[hybrid DFT (HSE06)] trigonal Ru3P2 (#164), neutral P vacancy, 30-site supercell: DOS within ~0.4 eV of EF = 0.426 states/eV per atom
[DFT (PBEsol)] tetragonal Ta2TiHfGe2 (#107), substitutional Sc impurity at the Ta site, on 1 of 10 sublattice sites: DOS within ~0.4 eV of EF = 0.587 states/eV per atom
[hybrid DFT (HSE06)] tetragonal Sn3ZnIr4Sr2 (#115), neutral antisite Ir on the Sn sublattice (4-fold site), 30-site supercell: DOS within ~0.4 eV of EF = 0.335 states/eV per atom
[DFT (r2SCAN)] monoclinic Pt2S2SeTe (#10): DOS within ~0.4 eV of EF = 0.190 states/eV per atom
[DFT (r2SCAN)] orthorhombic VNbTi2Si4 (#47), substitutional Pb impurity at the Ti site (next to 4 Nb and 8 Si), x_Pb = 25%: DOS within ~0.4 eV of EF = 0.526 states/eV per atom
[DFT (PBEsol)] orthorhombic WTi (#67), (010)-oriented surface, film 9.1 angstroms in thickness: work function φ = 4.67 eV
[r2SCAN+rVV10] rhombohedral NbInO3 (#148), nanosheet, 2-layer stack: average nearest-neighbour interatomic distance = 2.014 Å, separation of the outermost nuclei along the surface normal = 12.02 Å, average layer spacing d_avg = 6.983 Å
[hybrid DFT (HSE06)] WMo2O8 (P-3m1), sheet, 1 layer: DOS within ~0.2 eV of EF = 0.201 states/eV per atom
[DFT (PBEsol)] hexagonal AgCo3 (#187), (11-20)-oriented surface, film 5.2 angstroms in thickness (remark: doubtful): spin polarization near the Fermi level = -72.71 %
[SevenNet-0 (machine-learned potential)] Ba5SrLa2In8 (I4/mmm): Debye temperature from elastic constants = 130.5 K
[SevenNet-l3i5 (machine-learned potential)] tetragonal Pd7ScGe2 (#139): incompressibility = 131 GPa
[SCAN+rVV10] monoclinic NbTi3C2N2 (#6): DOS within ~0.4 eV of EF = 0.344 states/eV per atom